Simulation summary

revPBE gives trigonal LaLuAl₂O₆ (space group P3̄m1) a calculated lowest direct bandgap of 3.735 eV.

LDA gives cubic TiO₂ (space group Fd3̄m) (+2.25% (001) biaxial strain, out-of-plane dimension fixed) a calculated lowest direct bandgap of 3.095 eV. In experiments on unstrained TiO2 (anatase, I41/amd), the smallest direct gap is 3.5 eV.

HSE06+D3(BJ) predicts that tetragonal Ba₈As₄OH₂ (space group I4/mmm) (+1% strain applied along the [001] axis) has a calculated lowest direct bandgap of 1.213 eV.

HSE06 predicts that hexagonal ordered CdS₀.₅Te₀.₅ (space group P6₃mc) has a calculated lowest direct bandgap of 0.939 eV.

LDA (VWN) predicts that monoclinic HfSSe (space group P2₁/m) has a calculated lowest direct bandgap of 0.602 eV.

r2SCAN+D3(BJ) gives an atomically thin sheet of ScAsSe₂Te (at the lattice parameters of ScSbSe₂Te) a calculated lowest direct bandgap of 0.463 eV.

r2SCAN+D3(BJ)-ATM gives MgHg2S2Se (space group P3m1) a calculated lowest direct bandgap of 0.317 eV.

HSE06@PBE gives tetragonal AgLiCaS₂ (space group I4̄m2) a calculated lowest direct bandgap of 2.068 eV.